| Compound | Case | Functional | Remark | Result |
|---|---|---|---|---|
| SiO2 on the polar faces of GaN | Ga atom (bonded to 2 N at 1.87 to 1.91 Å, 1 O at 1.93 Å and 1 F at 2.08 Å; bonded to the added F; 0.7 Å into the GaN from the interface at the Ga face (0001) of GaN) at an N vacancy with added F (charge +2; 1.4 Å into the GaN from the interface at the Ga face (0001) of GaN) in a stack | HSE06 ΔSCF | atoms' shifts narrowly missed their lab check; one small model of the interface | Ga 2p BE shift (reference: mean line position inside defect-free GaN) 2.32 eV |
| amorphous In-Ga oxide (In:Ga = 2:1) | Ga atom (with a share of the trapped electrons; neighbours O at 1.87, 1.95 and 1.97 Å; nearest metal In at 2.65 Å; 1.81 Å from the defect) at an O vacancy holding one H (charge -1; as H on metal; the missing O was bonded to 2 In and 1 Ga; nearest metals In at 1.6 Å, Ga at 1.8 Å, In at 2.2 Å, In at 3.5 Å and In at 3.5 Å) | HSE06 ΔSCF on r2SCAN geometries | not checked against measurements; a learned potential made the glass; it may ionize in a larger cell; metals trap two of the electrons, and in HSE06 such forms are almost never as stable as charge +1; without the cell's charged background, about 0.2 eV higher per unit of positive charge | core-electron binding energy shift ΔCEBE of Ga 2p from the Ga mean in the defect-free film -0.44 eV |
| a-InGaZnO (In:Ga:Zn = 3:2:1) | Ga atom (with a share of the trapped electrons; neighbours O at 1.85, 1.88 and 1.98 Å; nearest metal In at 2.88 Å; 1.82 Å from the defect) at an O vacancy (charge 0; the missing O was bonded to 1 In and 2 Ga; nearest metals In at 1.7 Å, Ga at 1.8 Å, Ga at 2.6 Å, Ga at 3.1 Å and In at 3.8 Å) | HSE06 ΔSCF on r2SCAN geometries | not checked against measurements; a learned potential made the glass | core-electron binding energy shift ΔCEBE of Ga 2p from the Ga mean in the defect-free film -0.46 eV |
| wurtzite GaN | Ga-site Cd, charge -1, atom: Ga with 4 N at 1.89 to 1.96 Å, 3.2 Å from the defect | r2SCAN ΔSCF | such values missed their lab check, which had only other elements | Ga 2p binding energy shift with respect to the pristine bulk -0.51 eV; Ga 2p BE shift due to initial-state effects, relative to the perfect lattice -0.50 eV; final-state term of the Ga 2p CLS (referenced to the defect-free bulk) -0.01 eV |
| a-InGaZnO (In:Ga:Zn = 2:3:1) | Ga atom (with a share of the trapped electrons; neighbours O at 1.90, 1.93 and 1.95 Å; nearest metal In at 2.60 Å; 1.97 Å from the defect) at an O vacancy holding one H (charge -1; as H on metal; the missing O was bonded to 1 In, 2 Ga and 1 Zn; nearest metals In at 1.6 Å, Ga at 2.0 Å, Ga at 2.1 Å, Zn at 2.7 Å and Ga at 3.5 Å) | LAK ΔSCF on r2SCAN geometries | not checked against measurements; a learned potential made the glass; it may ionize in a larger cell; metals trap two of the electrons, and in HSE06 such forms are almost never as stable as charge +1; without the cell's charged background, about 0.2 eV higher per unit of positive charge | core-electron binding energy shift ΔCEBE of Ga 2p from the Ga mean in the defect-free film -0.98 eV |
| amorphous GaZnO_x (Ga/Zn = 1/1) | Ga atom (neighbours O at 1.83, 1.84, 1.88 and 1.95 Å; nearest metal Zn at 3.08 Å; 2.71 Å from the defect) at an O vacancy (charge +2; the missing O was bonded to 2 Ga and 1 Zn; nearest metals Ga at 1.9 Å, Zn at 2.0 Å, Ga at 2.7 Å, Ga at 3.3 Å and Zn at 3.4 Å) | r2SCAN ΔSCF | not checked against measurements; a learned potential made the glass; without the cell's charged background, about 0.2 eV higher per unit of positive charge | core-electron binding energy shift ΔCEBE of Ga 2p from the Ga mean in the defect-free film 0.73 eV |
| amorphous Ga-Zn oxide (Ga:Zn = 2:1) | Ga atom (neighbours O at 1.88, 1.90, 1.98 and 2.01 Å; H at 1.65 Å; nearest metal Ga at 2.95 Å; 1.65 Å from the defect) at an O vacancy holding two H (charge +2; as one H on metal and a hydroxyl; the missing O was bonded to 2 Ga and 1 Zn; nearest metals Zn at 1.7 Å, Ga at 1.8 Å, Ga at 3.1 Å, Ga at 3.3 Å and Ga at 3.3 Å) | r2SCAN ΔSCF | not checked against measurements; a learned potential made the glass; includes a lasting rearrangement of the glass; without the cell's charged background, about 0.2 eV higher per unit of positive charge | core-electron binding energy shift ΔCEBE of Ga 2p from the Ga mean in the defect-free film 0.02 eV |
| a-InGaZnO (In:Ga:Zn = 1:3:6) | Ga atom (neighbours O at 1.85, 1.93, 2.02 and 2.14 Å; H at 1.60 Å; nearest metal Zn at 2.77 Å; 1.6 Å from the defect) at an O vacancy with one H 3.7 Å away (charge -1; as H on metal; the missing O was bonded to 1 Ga and 3 Zn; the metals nearest to the vacant site are Ga at 1.3 Å, Ga at 1.7 Å, Zn at 2.3 Å, Zn at 3.3 Å and Zn at 3.4 Å) | r2SCAN ΔSCF | not checked against measurements; a learned potential made the glass; metals trap two of the electrons, and in HSE06 such forms are almost never as stable as charge +1; without the cell's charged background, about 0.2 eV higher per unit of positive charge | core-electron binding energy shift ΔCEBE of Ga 2p from the Ga mean in the defect-free film 0.09 eV |
| slab of Al0.25Ga0.75N with Si3N4-covered polar faces | Ga atom (bonded to 3 N at 1.96 to 1.98 Å; 1.9 Å from the defect's centre; 5.8 Å into the Al0.25Ga0.75N from the interface at the metal face (0001) of Al0.25Ga0.75N) at an N vacancy (charge +1; 5.8 Å into the Al0.25Ga0.75N from the interface at the N face (000-1) of Al0.25Ga0.75N) in a stack | PBEsol ΔSCF on HSE06 geometries | atoms' shifts narrowly missed their lab check; one small model of the interface | defect-induced shift in the Ga 2p binding energy of the same atom 0.22 eV; initial-state term of ΔEB(Ga 2p) relative to the same atom in the defect-free model 0.62 eV; final-state relaxation contribution to the Ga 2p BE shift vs. the same atom with no defect -0.40 eV |
| amorphous InGaO_x (In/Ga = 1/2) | Ga atom (with a share of the trapped electrons; neighbours O at 1.87, 1.89 and 1.91 Å; nearest metal Ga at 2.53 Å; 2.46 Å from the defect) at interstitial H (charge -1; as a hydroxyl; nearest metals Ga at 2.5 Å, Ga at 2.6 Å, In at 2.6 Å, Ga at 2.8 Å and In at 2.8 Å) | LAK ΔSCF on r2SCAN geometries | not checked against measurements; a learned potential made the glass; metals trap two of the electrons, and in HSE06 such forms are almost never as stable as charge +1; includes a lasting rearrangement of the glass; without the cell's charged background, about 0.2 eV higher per unit of positive charge | core-electron binding energy shift ΔCEBE of Ga 2p from the Ga mean in the defect-free film -0.55 eV |
| Al2O3 on GaN(0001) | Ga atom (bonded to 4 N at 1.92 to 2.02 Å; 2.4 Å from the defect's centre; 3.5 Å into the GaN from the interface at the Ga face (0001) of GaN) at interstitial H (charge +1; 1.3 Å into the GaN from the interface at the Ga face (0001) of GaN) in a stack | PBEsol ΔSCF on HSE06 geometries | atoms' shifts narrowly missed their lab check; one small model of the interface; the glass has partly ordered | defect-induced shift in the Ga 2p binding energy of the same atom 0.35 eV; initial-state term of ΔEB(Ga 2p) relative to the same atom in the defect-free model 0.33 eV; final-state relaxation contribution to the Ga 2p BE shift vs. the same atom with no defect 0.02 eV |
| amorphous InGaO_x (In/Ga = 3/1) | Ga atom (neighbours O at 1.82, 1.86 and 1.87 Å; H at 1.55 Å; nearest metal Ga at 3.03 Å; 1.55 Å from the defect) at an O vacancy holding two H (charge 0; as two H on metals; the missing O was bonded to 2 In and 2 Ga; nearest metals Ga at 1.8 Å, In at 2.3 Å, Ga at 2.5 Å, In at 2.6 Å and Ga at 3.5 Å) | HSE06 ΔSCF on r2SCAN geometries | not checked against measurements; a learned potential made the glass | core-electron binding energy shift ΔCEBE of Ga 2p from the Ga mean in the defect-free film -0.16 eV |
| amorphous GaZnO_x (Ga/Zn = 1/2) | Ga atom (neighbours O at 1.86, 1.87, 1.87 and 1.92 Å; nearest metal Zn at 2.83 Å), defect-free, melt-quenched sample 4 | HSE06 ΔSCF on r2SCAN geometries | not checked against measurements; a learned potential made the glass | core-electron binding energy shift ΔCEBE of Ga 2p from the Ga mean in the defect-free film 0.48 eV |
| Al0.25Ga0.75N grown pseudomorphically on GaN(0001) | Ga atom (bonded to 4 N at 1.89 to 2.33 Å and 1 H at 1.94 Å; bonded to the added H; 4.3 Å into the Al0.25Ga0.75N from the interface at the N face (000-1) of GaN) at interstitial H (charge +1; 2.3 Å into the Al0.25Ga0.75N from the interface at the N face (000-1) of GaN) in a stack | PBEsol ΔSCF on HSE06 geometries | atoms' shifts narrowly missed their lab check; one small model of the interface; the alloy is an ordered stand-in; includes this model's interface dipole | Ga 2p BE shift (reference: mean line position inside defect-free GaN) 1.10 eV; Ga 2p binding energy shift due to initial-state effects, relative to the line averaged over the GaN interior before the defect is introduced 1.20 eV; Ga 2p CLS, final-state term (zero at the mean line inside defect-free GaN) -0.10 eV |
| amorphous GaZnO_x (Ga/Zn = 5/1) | Ga atom (neighbours O at 1.85, 1.87 and 1.92 Å; H at 1.60 Å; nearest metal Ga at 2.80 Å; 1.6 Å from the defect) at an O vacancy holding one H (charge -1; as H on metal; the missing O was bonded to 3 Ga; nearest metals Ga at 1.5 Å, Ga at 1.5 Å, Ga at 1.8 Å, Ga at 3.3 Å and Ga at 3.5 Å) | LAK ΔSCF on r2SCAN geometries | not checked against measurements; a learned potential made the glass; metals trap two of the electrons; without the cell's charged background, about 0.2 eV higher per unit of positive charge | core-electron binding energy shift ΔCEBE of Ga 2p from the Ga mean in the defect-free film -0.38 eV |
| amorphous Ga2O3 | random atom, pristine structure | LAK ΔSCF on r2SCAN geometries | not checked against measurements; a learned potential made the glass | Ga 2p ⟨ΔEb⟩ over 16 sites (zero at the mean Ga binding energy of the film without defects) 0.02 eV; Ga 2p core-level binding energy shift relative to the Ga average in the defect-free film (minimum over 16 sites) -0.30 eV; Ga 2p core-level binding energy shift relative to the Ga average in the defect-free film (maximum over 16 sites) 0.39 eV; 1σ width of the Ga 2p core-level shift (CLS) distribution for 16 sites 0.19 eV; Ga 2p core-level shift (CLS) averaged over the 8 sites with 4 O as bonded neighbours and referenced to the mean Ga binding energy in the defect-free film 0.16 eV; Ga 2p core-level shift (CLS) averaged over the 7 sites with 5 O as bonded neighbours and referenced to the mean Ga binding energy in the defect-free film -0.11 eV |